Y₂ScGa₂ intermetallic (No. 127), Gd_Y defect, 1 in 12 by HSE06 (remark: doubtful: it includes the strain energy of another functional's geometry) -> substitutional energy 0.24 eV
MnRu₂RhGa₂ intermetallic (No. 12) by r²SCAN (remark: not the ground state) -> density 10.25 g/cm3, mean NN distance 2.574 angstrom, lattice parameter a 8.481 angstrom, b 6.015 angstrom, unit-cell edge length c 6.693 angstrom, conventional unit cell angle β 108.6 °
BeCN2 (I-4m2), (100) surface, 8.9 Å film by r²SCAN+rVV10 -> surface energy σ 0.66 J/m²
TiGeTe₄, 2D sheet by HSEsol+SOC -> electron affinity (EA) 3.94 eV
Sc₃InSi₄O₁₄ (No. 166) by PBEsol -> mean clamped-ion dielectric constant 4.398, directionally averaged long-wavelength refractive index 2.097, refractive index difference ne − no -0.008
potassium osmium bromide K₂OsBr₆ (No. 12), (1 1 0) surface plane, 11.7 Å film by HSE06 -> mean NN distance 2.683 angstrom, distance between the top and bottom atomic planes of the slab 9.051 angstrom, min. internuclear distance 2.454 angstrom
Ba₄Cu₄Co₂O₄SeS₃ (No. 38) by r²SCAN (remark: doubtful: the cells may be in different spin or electronic states, so their differences needn't come from the stated change) -> magnetic moment per atom 0.31 μB per atom
scandium zirconium nitride ScZr₄N₅, film with its surfaces parallel to the (110) planes, about 10 Å thick ({210} on the underlying cubic axes), with C for the outermost N by rev-vdW-DF2 -> density of electronic states g(E) within roughly 0.2 eV on either side of the Fermi level 0.281 states/eV per atom
palladium niobium selenide PdNb₂Se₆ (No. 12), neutral Vac_Se defect (site 1 of 3), 45-atom cell by r²SCAN+D3(BJ) -> average nearest-neighbor outward relaxation at the defect site 0.128 angstrom, greatest distance moved by any host atom 0.199 angstrom
BaMg₃ intermetallic (No. 194) by PBEsol -> mean atomic volume 32.1 Å³/atom
iron arsenide Fe₃As (No. 194), (0001) surface plane, 6.3 Å film by LDA -> density of electronic states g(E) within roughly 0.2 eV on either side of the Fermi level 1.036 states/eV per atom, spin polarisation near the Fermi level -33.82 %, maximum atom-resolved spin moment 2.784 μB
MgPb2S2Se (P3m1), (11-20) surface, 4.1 Å film by PBEsol -> surface energy σ 0.26 J/m²
barium vanadium tin fluoride BaVSn₂F₈ (No. 2), (1 1 0) surface plane, 10.4 Å film by PBEsol+DMFT -> highest long-lived on-site d-electron moment in the paramagnetic (PM) phase 2.970 μB, maximum equal-time d-shell moment 3.005 μB
Cr₃W₄CN₆ (No. 156) by SOGGA (remark: doubtful: it includes the strain energy of another functional's geometry) -> formation energy -0.45 eV/atom
BeZnTeS (No. 8) by HSE06 (remark: doubtful) -> orientationally averaged effective hole mass (harmonic average) 0.334 m₀
Hf12ZrAl3 (P4/mmm), neutral Hf vacancy (site 1 of 5), 32-atom cell, from the pure elements by SevenNet-0 (machine-learned potential) -> ΔEf 1.85 eV